Computed values

Task: estimate the DFT (r2SCAN) result for a complex of In-site Mg and In-site Be in indium monophosphide (InP) (charge 0) (remark: such values missed their lab check, which had only other elements; one k-point can split like atoms by about 0.3 eV).
Answer: initial-state P 2p binding-energy shift from the perfect crystal (one atom 2.1 Å from the defect's centre) 0.36 eV, initial-state P 2p binding-energy shift from the perfect crystal (mean over 2 atoms 3.1 Å from the defect's centre, the lower in value of 2 sorts there) -0.46 eV, initial-state P 2p binding-energy shift from the perfect crystal (mean over 2 atoms 3.1 Å from the defect's centre, the higher in value of 2 sorts there) -0.24 eV, initial-state In 3d binding-energy shift from the perfect crystal (mean over 2 atoms 3.4 Å from the defect's centre) -0.18 eV, initial-state P 2p binding-energy shift from the perfect crystal (one atom 3.7 Å from the defect's centre) 0.39 eV and initial-state P 2p binding-energy shift from the perfect crystal (one atom 4.4 Å from the defect's centre) -0.38 eV